DFT results

crystal  space group  case  method  remark  result
beta-N4Si3  -  Mg_Si, charge state -2, free-carrier scattering neglected, defect concentration 1 × 10²⁰ cm⁻³  HSE06 (partly with r2SCAN force constants) + T-matrix and Boltzmann transport  the same calculation in r2SCAN missed its lab check on dopants that give free carriers; the defect's scattering is probably a little low; this method makes the pure crystal's conductivity far too high  mean phonon-defect scattering rate from the force-constant change alone (2 THz) 0.68 ns⁻¹; mean phonon-defect scattering rate from the force-constant change alone (3 THz) 9.5 ns⁻¹; mean phonon-defect scattering rate from the force-constant change alone (4 THz) 16 ns⁻¹; mean phonon-defect scattering rate from the force-constant change alone (6 THz) 160 ns⁻¹; mean phonon-defect scattering rate from the force-constant change alone (8 THz) 170 ns⁻¹; mean phonon-defect scattering rate from the force-constant change alone (12 THz) 120 ns⁻¹
hydroxylated monoclinic HfO2(-111), with 2.3 terminal OH and 2.3 bridging OH per nm²  -  band of the bend of OH bonded to Hf (one mode per cell) at the reacting site before the step O-H* + SiMe3(NMe2) → O-SiMe3* + HNMe2, 1.3 nm² cell  rev-vdW-DF2  such values missed their lab check in r2SCAN+rVV10  harmonic wavenumber 679 cm-1
BaGe2Ru2  Fddd, no. 70  structure optimized with r2SCAN, axes chosen so that c > b > a  LAK + Boltzmann transport with a constant mean free path  the same calculation in r2SCAN missed its lab check; the mean Hall coefficient's sign depends on the scattering that is assumed; so anisotropic that a polycrystal's value can lie far from the mean  ordinary weak-field Hall coefficient at 295 K (negative if electron-like) (field along a) 46.0 ×10⁻¹⁰ m³/C; ordinary weak-field Hall coefficient at 295 K (negative if electron-like) (field along b) -0.264 ×10⁻¹⁰ m³/C; ordinary weak-field Hall coefficient at 295 K (negative if electron-like) (field along c) -11.4 ×10⁻¹⁰ m³/C; ordinary weak-field Hall coefficient at 295 K (negative if electron-like) (averaged over directions) 11.5 ×10⁻¹⁰ m³/C
Si–O bond cleavage by aqueous OH⁻ in the low-k organosilicate cluster model Si(CH3)(OH)2-OSiH3  -  explicit solvation by 3 further H2O, 1 mol dm⁻³ etchant, by an associative mechanism  LC-ωPBE-D3(BJ)/SMD//B3LYP-D4  this method missed its lab check  Gibbs energy of the reactant complex relative to the separated reactants (25 °C) -11.3 kJ/mol; Gibbs energy of the first transition state relative to the separated reactants (Si-O forms, 25 °C) 57.7 kJ/mol; Gibbs energy of the intermediate relative to the separated reactants (adduct, 25 °C) 35.1 kJ/mol; Gibbs energy of the second transition state relative to the separated reactants (Si-O breaks, 25 °C) 46.3 kJ/mol; Gibbs energy of the product complex relative to the separated reactants (25 °C) -7.5 kJ/mol
gaseous ZrO2⁻  -  doublet, anion of: zirconium dioxide  ωB97X-D3(BJ)  -  Zr-O distance (center to ligand) 1.799 Å; O-Zr-O angle 111 degrees
bare Mo(110) versus α-cristobalite SiO2(101) with 4.9 Si-H per nm²  -  initial uptake of MoCl5 after the inhibitor (dimethylamino)trimethylsilane (100 Pa; a full layer wherever it stays), gas-phase precursor at a pressure of 10 Pa  transition-state theory on optB88-vdW//r2SCAN+rVV10 (no better than guessing on published processes)  r2SCAN+rVV10 missed its lab check on sticking probabilities; first steps on ideal surfaces, not a film's selectivity; the limits are for a further step that takes 1 s or no time; this approach missed its lab check on selectivity; uptake on Mo(110) may be too high  lower limit of log10 of the uptake rate on Mo(110) over that on H-terminated cristobalite (250 °C) 8.5; lower limit of log10 of the uptake rate on Mo(110) over that on H-terminated cristobalite (400 °C) 7.6; lower limit of log10 of the uptake rate on Mo(110) over that on H-terminated cristobalite (550 °C) 7; upper limit of log10 of the uptake rate on Mo(110) over that on H-terminated cristobalite (250 °C) 13.1; upper limit of log10 of the uptake rate on Mo(110) over that on H-terminated cristobalite (400 °C) 11.3; upper limit of log10 of the uptake rate on Mo(110) over that on H-terminated cristobalite (550 °C) 10.0
amorphous SiO2 with 4.1 OH per nm²  -  tetrakis(dimethylamido)titanium adsorbed on a full inhibitor layer of bis(dimethylamino)dimethylsilane (bound by SiMe2(NMe2)2 + H* → SiC4H12N* + C2H7N; 2.1 per nm²), 1.45 nm² cell  transition-state theory on optB88-vdW//r2SCAN+rVV10  not checked against measurements; one patch of a glass that a learned potential made; the slab has a lower form; with estimated vibrations  log10 of the rate constant of molecular desorption in s⁻¹ (150 °C) 8.6; log10 of the rate constant of molecular desorption in s⁻¹ (250 °C) 10.6; log10 of the rate constant of molecular desorption in s⁻¹ (350 °C) 11.9
Na interstitial in a-La2Si2O7  -  charge: +1, configurational average over supercells  DD-PBE0 on r2SCAN geometries  not checked against measurements; a learned potential made the glass  barrier to migrate 10 Å from its lowest site 1.89 eV
CCHCHC adsorbed on O-precovered Ir(211) with 5.5 O atoms per nm²  -  A = 1.09 nm²  RPBE//rev-vdW-DF2  the same calculation in rev-vdW-DF2 missed its lab check on clean surfaces  formation energy (against CH4(g) and H2(g)) 5.81 eV; change in adsorption energy from the clean surface (positive if weaker) 0.72 eV
rutile O2Ti  -  Sn_Ti  DD-RSH-CAM  -  distance from the Sn atom to its nearest neighbour, O (charge +2) 1.93 Å; displacement of the Sn atom from the lattice site (charge +2) 0.29 Å; distance from the Sn atom to its nearest neighbour, O (charge +1) 2.00 Å; displacement of the Sn atom from the lattice site (charge +1) 0.09 Å; distance from the Sn atom to its nearest neighbour, O (charge 0) 2.03 Å; displacement of the Sn atom from the lattice site (charge 0) 0.00 Å
gaseous InCl3  -  name: indium trichloride  PBE0-D3(BJ)//ωB97X-D3(BJ)  not checked against measurements  vertical ionization energy 11.40 eV; adiabatic ionization energy 10.82 eV; vertical electron affinity 1.20 eV; adiabatic electron affinity 2.45 eV; anion vertical detachment energy 3.45 eV
free pair of neutral beryllium and titanium atoms  -  lowest-energy state found, separate α and β spatial orbitals  scalar-relativistic r2SCAN  -  expectation value of S² (0.3 Å apart) 0.00; expectation value of S² (0.35 Å apart) 0.00; expectation value of S² (0.4 Å apart) 0.00; expectation value of S² (0.45 Å apart) 0.00; expectation value of S² (0.5 Å apart) 0.00; expectation value of S² (0.6 Å apart) 0.00
Ni2Al3  P-3m1  H migration by the interstitial mechanism  PBEsol on rescaled r2SCAN geometries  not checked against measurements  migration barrier for diffusion in three dimensions (without zero-point energy) 0.69 eV; migration barrier for diffusion in three dimensions (with zero-point energy from r2SCAN) 0.64 eV
gaseous SiF(OMe)  -  name: fluoro(methoxo)silicon  ωB97M-V//ωB97X-D3(BJ)  -  Si 3s share of the orbital emptied by vertical ionization 49 %; Si 3p share of the orbital emptied by vertical ionization 26 %; F 2p share of the orbital emptied by vertical ionization 10 %; O 2p share of the orbital emptied by vertical ionization 6 %; C 2p share of the orbital emptied by vertical ionization 4 %; root-mean-square radius of the orbital emptied by vertical ionization 1.5 Å
non-crystalline In–Ga–Zn oxide with [In]:[Ga]:[Zn] = 4:2:3  -  O atom (bonded to 1 In, 1 Ga and 2 Zn at 1.97 to 2.15 Å), defect-free quenched configuration #2  r2SCAN with semicore states  such values missed their lab check; a learned potential made the glass  quadrupole coupling C_Q of ¹⁷O 3.91 MHz
P42/nmc-phase HfO2 whose cation sites are 3.12% Ta and whose anion sites are 1.56% N  -  stress-free, Hf31TaO63N SQS supercell, one configuration  DFT-LDA  the same calculation in r2SCAN+rVV10 missed its lab check; the tetragonal cell is distorted, and is tetragonal only on average  energy relative to the polar Pca21 phase 71.3 meV per formula unit
CH3C(ads) on Ni(111)  -  -  rev-vdW-DF2  -  shortest bond from adsorbate C to surface Ni 1.85 Å; C-C bond length within the adsorbate 1.49 Å; C-H bond length within the adsorbate 1.10 Å
first transition state (TS1) in the aqueous reaction of F⁻ with Si(OSiH3)(OH)F-OSiH3 (SiO2 model cluster, Si-O scission)  -  3 further explicit waters, etchant at 1 mol/L, associative path; at this point: Si-F forms  ωB97M-V/SMD//B3LYP-D4  -  Si-O Wiberg bond order (bond to the leaving group) 0.72; intrinsic atomic orbital charge on the central Si 1.96 e; intrinsic atomic orbital charge on the leaving O -1.02 e; Si-F Wiberg bond order (forming bond) 0.15
free pair of neutral phosphorus and hafnium atoms  -  minimum-energy electronic state among those found  scalar-relativistic r2SCAN  -  energy of the next electron configuration found above the lowest (1.2 Å apart) 0.02 eV; energy of the next electron configuration found above the lowest (1.3 Å apart) 0.07 eV; energy of the next electron configuration found above the lowest (1.4 Å apart) 0.11 eV; energy of the next electron configuration found above the lowest (1.5 Å apart) 0.27 eV; energy of the next electron configuration found above the lowest (1.6 Å apart) 0.62 eV
non-crystalline In–Ga–Zn oxide with [In]:[Ga]:[Zn] = 1:2:1  -  In atom (with a share of the trapped electrons; neighbours O at 2.14, 2.19, 2.41 and 2.44 Å; nearest metal Ga at 2.98 Å; 1.62 Å from the defect) at an O vacancy (charge 0; the missing O was bonded to 1 In and 2 Ga; nearest metals In at 1.6 Å, Ga at 1.7 Å, Ga at 2.9 Å, In at 3.1 Å and Zn at 3.4 Å)  LAK ΔSCF on r2SCAN geometries  not checked against measurements; a learned potential made the glass; includes a lasting rearrangement of the glass  core-level In 3d binding-energy shift (relative to its element's mean in the defect-free film) -0.54 eV
pristine rhodium (111) substrate  -  N atom (in C2H6N; bonded to 2 C, and to 2 Rh of the surface) of reacted Ta(NMe2)5 (split into C8H24N4Ta (on Rh) and C2H6N (on Rh)), coverage = 1.01/nm2  r2SCAN on r2SCAN+rVV10 geometries  other products may be lower  Bader charge of N (ground state) -1.01 e; Bader charge of N (with the core hole, counting its charge) -1.10 e; adsorbate's gain of Bader electrons with the core hole (which overstates the charge transfer) 0.79
O interstitial in amorphous In-Ga-Zn-O (In:Ga:Zn = 3:1:2)  -  at a site where it rests at charge 0 as a peroxide ion, with O bonded to In at 2.12 Å, In at 2.20 Å, and O bonded to Zn at 2.03 Å, In at 2.19 Å, In at 2.27 Å, Fermi level at the conduction band minimum, against ½O2  DD-PBE0  a learned potential made the glass; not checked against measurements, and a related check on crystals missed; one site in one model  formation energy (charge 0) 1.05 eV; formation energy (charge -2) -1.11 eV
CuNi2Ti  Pmmn, no. 59  in the setting with a < b  r2SCAN + Boltzmann transport  this method missed its lab check  phonon-limited resistivity at 673 K (along a) 25.5 μΩ cm; phonon-limited resistivity at 673 K (along b) 30.3 μΩ cm; phonon-limited resistivity at 673 K (along c) 65.8 μΩ cm; phonon-limited resistivity at 673 K (averaged over directions) 34.3 μΩ cm
bare Cu(111)  -  reaction CF3C2H4SH → C3H4F3S* + H* (by C-H scission), 0.88 nm² cell  r2SCAN+rVV10  this method missed its lab check on barriers  activation barrier (from the adsorbed state) 1.37 eV; transition-state energy (relative to the separated reactants) 0.40 eV
gas-phase reaction Hf(CH3)2Cp2 + SiH(OSiH3)3 → Hf(Si(OSiH3)3)(CH3)2Cp + CpH  -  second reactant: a molecular model of a hydride; surface modeled: silica  PW6B95-D3(BJ)//ωB97X-D3(BJ)  not checked against measurements; the saddle lies below the separated products  activation enthalpy at 298 K (from separated reactants, singlet path) 206.5 kJ/mol
t-Hf0.5Zr0.5O2:Be (P42/nmc) with 3.12% Be on the cation sublattice and 1.56% charge-compensating V_O on the O sublattice  -  lattice-matched to the polar phase's (111) plane under +2% biaxial strain, own minimum-energy orientation, cation disorder from a single Zr16Hf15BeO63 SQS  r2SCAN+rVV10  the tetragonal cell is distorted, and is tetragonal only on average  effective coordination number of O 3.2; mean bond length of O 2.118 Å
a-InGaZnO4  -  O atom (bonded to 1 Ga and 3 Zn; to 1 Ga and 2 Zn without the defect; 2.62 Å from the defect) at an O vacancy holding one H (charge -1; as H on metal; the missing O was bonded to 2 Ga and 1 Zn; nearest metals In at 2.0 Å, In at 2.1 Å, In at 2.4 Å, Ga at 2.8 Å and Ga at 3.5 Å)  r2SCAN meta-GGA  not checked against measurements; a learned potential made the glass; it may ionize in a larger cell; metals trap two of the electrons, and in HSE06 such forms are almost never as stable as charge +1; without the cell's charged background, about 0.2 eV higher per unit of positive charge; with the core hole its sign may differ  initial-state O 1s binding-energy shift (relative to its element's mean in the defect-free film) -0.21 eV; initial-state O 1s binding-energy shift (relative to the same atom without the defect) 0.46 eV
Ti(HBr)NBr adsorbed on N/Ti-terminated TiN(100)  -  -  optB88-vdW//rev-vdW-DF2  the same calculation in rev-vdW-DF2 missed its lab check  formation energy (against Ti(s), HBr(g), NH3(g) and H2(g)) -2.75 eV
chlorine substituting for oxygen in amorphous indium gallium zinc oxide (In:Ga:Zn = 2:2:1)  -  on a host O site, original nearest neighbours Ga (1.83 Å), Ga (1.87 Å) and In (2.19 Å)  r2SCAN meta-GGA  a learned potential made the glass; not checked against measurements; one site in one model; in a larger cell the conduction band may take its electrons  transition level below conduction band (+1/-1) -0.47 eV
C on B's site beside an adatom of H in free-standing monolayer h-BN  -  -  HSE06 hybrid DFT  one charge is never the lowest in HSE06 (negative U); such values missed their lab check  transition level above valence band (+1/0) -0.58 eV; transition level relative to the vacuum level (+1/0) -7.15 eV
Ge dangling bond with three Ge back-bonds in the near-interface region of Ge(001) covered by GeO2, model 2  -  2.3 Å into the Ge from interface 1, total charge 0, reaction: Ge• + H2 → Ge-H + H  LC-ωPBE  one path at one site in one model; the released atom ends up bonded, not free; not checked against measurements  forward barrier 1.30 eV
gas-phase ion-pair formation e⁻ + NHiPr → NiPr⁺ (rearranged) + H⁻ + e⁻  -  parent molecule: isopropylaminyl radical  PBE0-D3(BJ)//ωB97X-D3(BJ)  not checked against measurements  thermochemical threshold energy at 0 K 9.32 eV